Calculated properties

According to transition-state theory with Eckart tunneling on ωB97M-V//ωB97X-D3(BJ), gas-phase ligand exchange between Ti(CH3)Cl3 and AlH3 to form TiHCl3 and AlH2(CH3) (remark: not checked against measurements; a lower saddle may exist; overstated, as the saddle lies below the reactants) has a base-10 logarithm of the high-pressure-limit probability of reaction per collision at 100 °C of -5.0, a base-10 logarithm of the high-pressure-limit probability of reaction per collision at 200 °C of -4.9, a base-10 logarithm of the high-pressure-limit probability of reaction per collision at 300 °C of -4.8 and a base-10 logarithm of the high-pressure-limit probability of reaction per collision at 400 °C of -4.7. According to rev-vdW-DF2, an ordered monolayer of the thiol C11H24OS (R-SH → RS* + H*, R = 11-hydroxyundecyl, H* on a surface anion) on pristine anatase TiO2(101) (packing density 3.45 molecules/nm², 2 per supercell) (remark: not checked against measurements; protons moved, so the layer isn't quite the equation's product) has a per-molecule reaction energy ΔE_r (from the uncoated surface and gaseous reactant, ΔE_r < 0 favorable) of -1.67 eV and an energy change per unit area on reaction of the gas with the uncoated surface (negative if energy is released) of -5.7 eV/nm². According to r2SCAN+rVV10, ZrO2 with the monoclinic P21/c structure, Lu acceptors on 6.25% of the cation sublattice, O-site vacancies (1.56%) providing charge compensation (cell and ions relaxed to zero stress, single Zr30Lu2O63 SQS cell) (remark: not checked against measurements) has an energy difference from the polar Pca2_1 phase, E − E(Pca2_1) of -29.8 meV per formula unit. At the ωB97M-V/SMD//B3LYP-D4 with no outer waters level, aqueous [Ta(CH4N2O)(OH)5] (octahedral, singlet, ligand bound by 1 carbonyl O; ligand, in any protonation state: urea) shows an ε_HOMO of -10.331 eV, a LUMO eigenvalue (state may have diffuse character) of 0.759 eV, an implicit solvation energy of -151.9 kJ/mol and a total dipole μ_tot of 13.64 D.